Calculated properties

crystal, system, method, remark, result
surface reaction CH2C(O)CHC(CH2)O_ads → CH2C(O)CHC(CH)O_ads + H_ads on single-crystal Mo(321), -, harmonic transition-state theory on optB88-vdW//rev-vdW-DF2, the same calculation in rev-vdW-DF2 missed its lab check on barriers, log10 of the forward rate constant in s⁻¹ at 200 °C 8.3; log10 of the forward rate constant in s⁻¹ at 300 °C 9.1; log10 of the forward rate constant in s⁻¹ at 400 °C 9.6; base-10 logarithm of the per-site reverse rate constant in s⁻¹ at 300 °C and unit coverages 2.2
dissociation step *Ru(PF2)(PF3) → *Ru(PF2) + *PF3 on the (0001) facet of Ru, -, harmonic transition-state theory on rev-vdW-DF2, this method missed its lab check on barriers, log10 of the forward rate constant in s⁻¹ at 200 °C 10.0; log10 of the forward rate constant in s⁻¹ at 300 °C 10.5; log10 of the forward rate constant in s⁻¹ at 400 °C 10.9; base-10 logarithm of the per-site reverse rate constant in s⁻¹ at 300 °C and unit coverages 10.2
formation of TaCl4* and an adsorbed nitrogen atom from TaNCl4* on nitrogen-terminated ε-TaN(10-11), -, harmonic transition-state theory on optB88-vdW//rev-vdW-DF2, "the same calculation in rev-vdW-DF2 missed its lab check on barriers; the barrier may be far too high, as the path may not begin at the reactant's lowest pose; only an estimate, as no saddle converged", log10 of the forward rate constant in s⁻¹ at 200 °C 5.4; log10 of the forward rate constant in s⁻¹ at 300 °C 6.5; log10 of the forward rate constant in s⁻¹ at 400 °C 7.3; base-10 logarithm of the per-site reverse rate constant in s⁻¹ at 300 °C and unit coverages -0.7
reaction Ir(Me-amd)(CO)2* → Ir(CH3NC(CH3)NCH2)(CO)2* + H* on Ir(111), "Me-amd: N,N'-dimethylacetamidinate", harmonic transition-state theory on RPBE//rev-vdW-DF2, "the barrier may be too low, as DFT didn't follow the whole path", log10 of the forward rate constant in s⁻¹ at 200 °C -2.5; log10 of the forward rate constant in s⁻¹ at 300 °C -0.4; log10 of the forward rate constant in s⁻¹ at 400 °C 1.1; base-10 logarithm of the per-site reverse rate constant in s⁻¹ at 300 °C and unit coverages 4.5; log10 of the reactive uptake coefficient per gas-surface collision at T = 300 °C -6.9
the reaction CH2N* → CH2* + N* on Al/Ni-terminated NiAl(110), -, harmonic transition-state theory on optB88-vdW//rev-vdW-DF2, the same calculation in rev-vdW-DF2 missed its lab check on barriers, log10 of the forward rate constant in s⁻¹ at 200 °C -5.5; log10 of the forward rate constant in s⁻¹ at 300 °C -2.2; log10 of the forward rate constant in s⁻¹ at 400 °C 0.1; base-10 logarithm of the per-site reverse rate constant in s⁻¹ at 300 °C and unit coverages 2.4
RhCl(PF3)2* + Si* → Rh(PF3)2* + SiCl* step on the (211) surface of Rh, -, harmonic transition-state theory on RPBE//rev-vdW-DF2, "a bond is so stretched that an adsorbate may be little more than its pieces; the barrier may be far too high, as the path may not begin at the reactant's lowest pose; only an estimate, as no saddle converged; further bonds break past the saddle", "log10 of the site-normalized forward rate constant in s⁻¹ at unit coverages, 200 °C 0.4; log10 of the site-normalized forward rate constant in s⁻¹ at unit coverages, 300 °C 2.5; log10 of the site-normalized forward rate constant in s⁻¹ at unit coverages, 400 °C 4.0"
CuI(a) → Cu(a) + I(a) dissociation step on the Cu(111) facet, -, harmonic transition-state theory on RPBE//rev-vdW-DF2, -, log10 of the forward rate constant in s⁻¹ at 200 °C 10.7; log10 of the forward rate constant in s⁻¹ at 300 °C 11.0; log10 of the forward rate constant in s⁻¹ at 400 °C 11.2; base-10 logarithm of the per-site reverse rate constant in s⁻¹ at 300 °C and unit coverages 11.4; log10 of the reactive uptake coefficient per gas-surface collision at T = 300 °C 0.0
reaction Al(C2H5)(acac)* → Al(acac)* + C2H5* on Al/Co-terminated CoAl(110), acac: acetylacetonate, harmonic transition-state theory on optB88-vdW//rev-vdW-DF2, the same calculation in rev-vdW-DF2 missed its lab check on barriers; the program warned about an electronic state, log10 of the forward rate constant in s⁻¹ at 200 °C 5.7; log10 of the forward rate constant in s⁻¹ at 300 °C 7.3; log10 of the forward rate constant in s⁻¹ at 400 °C 8.4
the reaction CH3NCH2CH* → CH3N* + CH2CH* on Ni/Si-terminated NiSi(111), -, harmonic transition-state theory on rev-vdW-DF2, this method missed its lab check on barriers, log10 of the forward rate constant in s⁻¹ at 200 °C -0.5; log10 of the forward rate constant in s⁻¹ at 300 °C 1.9; log10 of the forward rate constant in s⁻¹ at 400 °C 3.6; base-10 logarithm of the per-site reverse rate constant in s⁻¹ at 300 °C and unit coverages -3.7
surface decomposition of SiBr2N(CH3)2* to SiBrN(CH3)2* + Br* on the Si termination of NbSi2(10-12), -, harmonic transition-state theory on RPBE//rev-vdW-DF2, -, log10 of the forward rate constant in s⁻¹ at 200 °C 8.3; log10 of the forward rate constant in s⁻¹ at 300 °C 9.1; log10 of the forward rate constant in s⁻¹ at 400 °C 9.6; base-10 logarithm of the per-site reverse rate constant in s⁻¹ at 300 °C and unit coverages 5.7
the reaction CCN* → C2* + N* on Co/Si-terminated CoSi(100), -, harmonic transition-state theory on RPBE//rev-vdW-DF2, -, log10 of the forward rate constant in s⁻¹ at 200 °C -4.5; log10 of the forward rate constant in s⁻¹ at 300 °C -1.6; log10 of the forward rate constant in s⁻¹ at 400 °C 0.5; base-10 logarithm of the per-site reverse rate constant in s⁻¹ at 300 °C and unit coverages 4.0
reaction H2* + Br* → HBr* + H* on Si-terminated C49-TiSi2(021) (axes a < c < b), -, harmonic transition-state theory on rev-vdW-DF2, this method missed its lab check on barriers, "log10 of the site-normalized forward rate constant in s⁻¹ at unit coverages, 200 °C -5.0; log10 of the site-normalized forward rate constant in s⁻¹ at unit coverages, 300 °C -2.5; log10 of the site-normalized forward rate constant in s⁻¹ at unit coverages, 400 °C -0.7; base-10 logarithm of the per-site reverse rate constant in s⁻¹ at 300 °C and unit coverages 8.7"